Computed values

a-InZnO (In:Zn = 1:2), In atom (with a share of the trapped electrons; neighbours O at 2.18, 2.21, 2.22 and 2.35 Å; nearest metal Zn at 2.65 Å; 1.7 Å from the defect) at an O vacancy (charge 0; the missing O was bonded to 2 In and 2 Zn; nearest metals In at 1.7 Å, Zn at 2.1 Å, Zn at 2.4 Å, In at 2.6 Å and Zn at 3.2 Å) by DFT (r2SCAN) (remark: not checked against measurements; a learned potential made the glass; it may ionize in a larger cell; with the core hole its sign may differ) → initial-state contribution to the In 1s binding energy shift from the average over In atoms in the defect-free film 0.31 eV, initial-state ΔBE(In 1s) vs. the same atom without the defect 0.17 eV
a-InGaO (In:Ga = 2:1), In atom (neighbours O at 2.14, 2.14, 2.19, 2.20 and 2.39 Å; H at 1.78 Å; nearest metal In at 2.97 Å; 1.78 Å from the defect) at interstitial H (charge -1; as H on metal; nearest metals In at 1.8 Å, In at 1.9 Å, In at 2.9 Å, In at 3.0 Å and Ga at 3.7 Å) by DFT (r2SCAN) (remark: not checked against measurements; a learned potential made the glass; usually not the lowest form at this charge; without the cell's charged background, about 0.2 eV higher per unit of positive charge; with the core hole its sign may differ) → initial-state contribution to the In 1s binding energy shift from the average over In atoms in the defect-free film -0.21 eV, initial-state ΔBE(In 1s) vs. the same atom without the defect -0.50 eV